Simulation summary

| Compound | Space group | System | Method | Remark | E$_f$ [eV] |
|---|---|---|---|---|---|
| Ba2Pt6GaGe | R-3m | neutral Ba vacancy, 30-atom cell, from the pure elements | r²SCAN+D3(BJ)-ATM | - | 4.42 |
| Hf3ZrO8 | Amm2 | neutral O vacancy (site 1 of 6), 24-atom cell, from the pure elements | r2SCAN | - | 6.54 |
| W4STe7 | Pm | neutral S-on-Te antisite (site 5 of 7), 24-atom cell, from the pure elements | MACE-MPA-0 (machine-learned potential) | doubtful: it includes the strain energy of another functional's geometry | -0.85 |
| Ag$_2$SnSbTe$_4$ | P2/m, #10 | point defect Va$_{Sn}^{×}$, supercell size: 32 atoms, reference: pure elements | HSE06 | doubtful: it includes the strain energy of another functional's geometry | 1.43 |
| MgLa$_2$Pd$_2$ | P4/mbm, #127 | point defect O$_{i}^{×}$, supercell size: 30 atoms, reference: pure elements | SCAN+rVV10 | doubtful: it includes the strain energy of another functional's geometry | -5.41 |
| kingstonite (Rh$_3$S$_4$) | - | point defect Rh$_{S}^{×}$ (site 2 of 4), in the sulfur-rich limit, using a cell of 42 atoms | HSE06 | doubtful: it includes the strain energy of another functional's geometry | 5.47 |
| HfPtCuIn | F$\bar{4}$3m, #216 | point defect O$_{i}^{×}$, supercell size: 32 atoms, reference: pure elements | MACE-MPA-0 (machine-learned potential) | - | -1.87 |
| ordered In$_{1.5}$Al$_{2.5}$N$_3$P | P3m1, #156 | point defect Va$_{Al}^{×}$ (site 1 of 5), supercell size: 64 atoms, reference: pure elements | r²SCAN+D3(BJ) | - | 5.66 |
| Hf$_4$ZnAlN$_2$ | P$\bar{6}$m2, #187 | point defect Va$_{Al}^{×}$, supercell size: 32 atoms, reference: pure elements | HSE06 | doubtful: it includes the strain energy of another functional's geometry | 3.52 |
| Mn2CoPtNi2Al2 | P-4m2 | neutral Co vacancy, 32-atom cell, from the pure elements | PBEsol | - | 1.34 |
| Na3InCl6 | P-31c | neutral Na vacancy (site 2 of 2), 40-atom cell, from the pure elements | PBEsol | - | 4.97 |
| MoSi$_2$C$_3$ | P6$_3$mc, #186 | point defect Si$_{Mo}^{×}$, supercell size: 48 atoms, reference: pure elements | PET-OMAD-S (machine-learned potential) | - | -0.81 |
| YRuRh$_2$C | P4/mmm, #123 | point defect Va$_{Y}^{×}$, supercell size: 30 atoms, reference: pure elements | HSE06 | doubtful: it includes the strain energy of another functional's geometry | 5.99 |
| Si$_6$CGe$_5$ | P1, #1 | point defect C$_{Ge}^{×}$ (site 3 of 3), supercell size: 36 atoms, reference: pure elements | r2SCAN | - | 1.16 |
| Sc$_2$RhIn$_8$ | P4/mmm, #123 | point defect Va$_{In}^{×}$ (site 1 of 3), supercell size: 33 atoms, reference: pure elements | HSE06 | doubtful: it includes the strain energy of another functional's geometry | 0.59 |
| CsYIn$_2$Br$_6$ | R3, #146 | point defect Y$_{In}^{×}$ (site 2 of 2), supercell size: 30 atoms, reference: pure elements | r²SCAN+D3(BJ) | - | -0.32 |